First-principles data

When H_i near the Si₃N₄/Al₀.₂₅Ga₀.₇₅N interfaces (polar faces of Al₀.₂₅Ga₀.₇₅N) (5.0 Å into the amorphous Si3N4 from interface 1, the metal face, (0001), of Al0.25Ga0.75N against Si3N4, bonded to 1 N at charge +1, bonded to 1 Si at charge -1) is calculated with TASK (remark: one site in one model; its depth differs with its charge; the same calculation in HSE06 missed its lab check), the trap energy E_T − E_V for the +1/-1 transition, with respect to the Al₀.₂₅Ga₀.₇₅N valence band is 2.71 eV.

We ran DFT (r2SCAN) on Al₂O₃/Al₀.₂₅Ga₀.₇₅N(0001) interface with a nearby oxygen vacancy (3.9 Å into amorphous Al₂O₃ from interface 2 (N face, (0001̄), of Al₀.₂₅Ga₀.₇₅N), site bonded to 4 Al) (remark: one site in one model; one charge is only metastable; the glass itself may hold the carrier; a lower structure may be missing; the same calculation in HSE06 missed its lab check) and found that its trap energy E_T − E_V for the +2/+1 transition, with respect to the Al₀.₂₅Ga₀.₇₅N valence band is 3.82 eV and its trap energy E_T − E_V for the +2/0 transition, with respect to the Al₀.₂₅Ga₀.₇₅N valence band is 3.29 eV.